Calculated properties

W(110), with half a layer of O in threefold hollows (2×1), Cl atom (in Cl3Hf; bonded to Hf; one of 2 alike) of reacted HfCl4 (split into Cl3Hf (on O and W) and Cl (on W)), coverage 0.88 per nm² by r2SCAN on r2SCAN+rVV10 geometries (remark: other products may be lower) -> ground-state q_Bader(Cl) -0.62 e, QTAIM charge of Cl in the presence of the core hole, including the hole's charge 0.04 e, screening electrons gained by the adsorbate with the core hole (Bader count, which overstates charge transfer) 0.50, range of initial-state Cl 2p3/2 core-level shifts among like atoms (max − min) 0.15 eV